{"formula": "MgMn4O8", "sg": "P-1", "xc": "r²SCAN+U", "calculated density [g/cm^3]": 4.28, "energy above the convex hull of competing phases [meV/atom]": 53}
{"formula": "LiYCu2As2", "sg": "P-3m1", "xc": "r²SCAN", "formation energy [eV per atom]": -0.8}
{"formula": "Lu2Ni9AlH", "sg": "Amm2", "xc": "r²SCAN", "formation energy [eV per atom]": -0.4}
{"formula": "HfNi2Al5", "sg": "I4/mmm", "xc": "r²SCAN", "V/N [Å³ per atom]": 14}